Simulation summary

- cubic silver oxide [Pn-3m], -2.4% biaxial strain in the (001) plane: GGA-PBE calculated electronic band gap 0.0 eV [measured: unstrained Ag2O (Pn-3m): band gap = 1.2 eV (300 K)]
- barium strontium titanium oxide Ba2SrTi3O9 [P4mm]: SevenNet-l3i5+D3(BJ) (machine-learned potential) V/N 13 Å3/atom
- vanadium tin selenide VSnSe4 [P-3m1]: DFT-LDA electronic DOS in a window of about ±0.2 eV centered on the Fermi energy 0.461 states/eV per atom, spin polarization P close to the Fermi level 63.49 %, max. atomic spin moment m_s 1.176 Bohr magnetons
- magnesium cadmium calcium selenide Mg2CdCaSe4 [Cm], +3% biaxial strain in the (001) plane: PBE+D3 calculated electronic band gap 1.7 eV
- SnSSe [P-3m1], -0.8% biaxial strain in the (0001) plane: PBE+D3(BJ) a-axis length 3.725 angstrom, unit-cell parameter c 11.90 angstrom, density ρ 5.333 g/cm3, mean NN distance 2.633 angstrom, minimum first-shell distance around Se 2.696 angstrom, longest Se bond length in the first coordination shell 2.696 angstrom [measured: unstrained SnSSe (CdI2 type (C6), P-3m1): a = 3.716 Å]
- Hg2SrPAs [P4mm]: GGA-PBEsol formation enthalpy -0.3 eV per atom
- HgS [P63/mmc]: PBE+D3(BJ) electronic DOS in a window of about ±0.2 eV centered on the Fermi energy 0.220 states/eV per atom, avg. Fermi velocity v_F 4.294 10⁵ m/s, relative total energy (P3221 phase taken as zero) 204.6 meV atom⁻¹
- Mn2P2S3Se3 [Cm], -1.5% biaxial strain in the (001) plane: DFT-LDA V/N 20 Å3/atom
- CrMo3S4Se4 [P3m1], -1.6% uniaxial strain along [11-20]: rVV10 a-axis length 3.255 angstrom, unit-cell parameter c 25.49 angstrom, density ρ 5.623 g/cm3, mean NN distance 2.457 angstrom, minimum first-shell distance around Mo 2.427 angstrom, longest Mo bond length in the first coordination shell 2.563 angstrom
- fcc aluminum, at 6 GPa: r²SCAN a-axis length 3.915 angstrom, density ρ 2.987 g/cm3, mean NN distance 2.768 angstrom, minimum first-shell distance around Al 2.768 angstrom, longest Al bond length in the first coordination shell 2.768 angstrom, (V − V_0)/V_0 -5.482 % [measured: Al (fcc, Fm-3m) at ambient pressure: a = 4.04 Å (298 K), density = 2.7 g/cm³]
- barium titanium vanadium oxide Ba3Ti4V2O15 [C2]: r²SCAN max. atomic spin moment m_s 1.000 Bohr magnetons
- C [Ia-3]: WC B_0 402 GPa [measured: C (diamond): bulk modulus = 443 GPa (isothermal)]
- Pb6S3SeTe2 [C2/m]: rev-vdW-DF2 (remark: doubtful) conduction-band effective mass 0.13 m_e
- ordered Sc0.8Al0.2N [R-3m], +1% biaxial strain in the (0001) plane: MACE-MPA-0+D3(BJ) (machine-learned potential) V/N 11 Å3/atom
- Cu2Ag2SeTe [P4mm]: GGA-PBEsol B_0 85 GPa
- TiVC2 [P4/mmm]: GGA-PBEsol B_0 296 GPa
- tetragonal lead titanate, +2.4% biaxial strain in the (001) plane: HSEsol calculated minimum vertical band gap 2.982 eV
- ordered Cd0.5Hg0.5Te [P3m1], +1% biaxial strain in the (0001) plane: Stillinger-Weber (force field) (remark: without LO-TO splitting) highest Γ-point phonon frequency 196 cm^-1
- NaLaTi2O6 [P4/mmm]: LDA+U calculated electronic band gap 2.3 eV
- Sn3Si4Ge7 [R3m], +1% biaxial strain in the (0001) plane: r²SCAN strain energy per atom 2.314 meV atom⁻¹, avg. in-plane stress (+ = tension) 1.511 GPa
- BiNaSeTe [P3m1]: AM05 V/N 37 Å3/atom
- ordered Zr0.5Ti0.5O2 [Pmmn]: rigid-ion Morse (force field) V/N 11 Å3/atom
- PtCoO2 [R-3m], +2% uniaxial strain along [0001]: GGA-PBEsol (remark: doubtful) electronic DOS in a window of about ±0.2 eV centered on the Fermi energy 0.190 states/eV per atom
- ordered NbS1.75Se0.25 [Cm]: GGA-PBE (remark: doubtful) electronic DOS in a window of about ±0.4 eV centered on the Fermi energy 0.669 states/eV per atom
- strontium iron aluminum oxide SrFeAlO4 [C2]: PBE+U V/N 15 Å3/atom
- calcium copper manganese oxide CaCu3Mn4O12 [Im-3]: PBE+U formation enthalpy -1.7 eV per atom
- gray selenium, +2% uniaxial strain along [11-20], other dimensions held: r2SCAN+D3(BJ) strain energy per atom 0.484 meV atom⁻¹, uniaxial stress (+ tensile, − compressive) 0.368 GPa
- SnSi2Ge3 [Imm2], -1% uniaxial strain along [010]: GGA-PBEsol (remark: doubtful: the gap is so narrow that the bands may be inverted) conduction-band effective mass 0.28 m_e
- 1T-palladium ditelluride: GGA-PBEsol electronic DOS in a window of about ±0.2 eV centered on the Fermi energy 0.491 states/eV per atom
- chromium gallium oxide Cr3GaO [Pm-3m], at 5 GPa: GGA-PBEsol V/N 11 Å3/atom
- intermetallic VFeBi [F-43m]: GGA-PBEsol conduction-band effective mass 0.58 m_e
- rock-salt barium sulfide, +1% uniaxial strain along [110]: PW91 strain energy per atom 0.546 meV atom⁻¹, uniaxial stress (+ tensile, − compressive) 0.552 GPa